First-principles data

NiAl (CsCl prototype), Σ3 (111)[1-10] symmetric tilt GB, F interstitial, solute concentration at the boundary of 1 atom/0.57 nm²; GGA-PBEsol (remark: not checked against measurements); interstitial segregation energy from bulk NiAl at the lowest-energy segregation site (negative if exothermic): -1.48 eV